First-principles data

With r2SCAN+rVV10, we obtain for CsFePuS3 (P21/m, No. 11) a μ_Fe of -3.24 Bohr magnetons and a μ_Pu of 4.59 Bohr magnetons.